DFT results

dissociative ionization of gaseous Zn(O2CH)2 by electron impact to give Zn(O2CH), rearranged O2CH⁺ and 2 outgoing electrons by CCSD(T)//ωB97X-D3(BJ) (remark: not checked against measurements) => thermodynamic threshold energy at 0 K 12.24 eV